Simulation summary

Crystal; Symmetry; System; Method; Remark; ΔEf [eV atom⁻¹]
ZrTi2N3; Immm; -; MACE-MPA-0 (machine-learned potential); -; -1.7
NbSTe; R3m; -; rev-vdW-DF2; -; -0.8
Bi2Sb4Te6Se3; -; sheet; DFT (PBE); doubtful: it includes the strain energy of another functional's geometry; -0.2
schafarzikite-type ZnSb₂O₄; -; -; revPBE+D3(BJ); -; -1.2
IrNi3GeSi3; Pm; -; SevenNet-0 (machine-learned potential); doubtful: it relaxed to a cell whose proportions differ from the given one's by over 8%; -0.5
ordered W₀.₅Mo₀.₅Te₂; Cm; -; r2SCAN+D3(BJ); -; -0.2
Ni₃Ga₂Sb₂; C2/m; -; DFT (PBE); -; -0.2
GeBiSbTe4; R3m; -; PET-MAD-S 1.6 (machine-learned potential); doubtful: it includes the strain energy of another functional's geometry; -0.1
CoAuSi₂; Pmn2₁; -; PW91; -; -0.1
HfZrSiGeO₈; I-4m2; -; DFT (PBEsol); -; -2.9
InBP₂; R3m; -; DFT-LDA; -; 0.1
CuPt-ordered In₀.₅Al₀.₅P; -; -; PBE+D3(BJ); doubtful: it includes the strain energy of another functional's geometry; -0.4
TaNbTe₄Se₄; P2; -; r2SCAN meta-GGA; -; -0.5
NiPtAl₁₄; Cmmm; -; DFT (PBEsol); -; -0.2
HfTaSi₄; Pmma; -; PET-OMat-S (machine-learned potential); -; -0.4
TaNb₂C₃; Immm; -; DFT (PBE); -; -0.6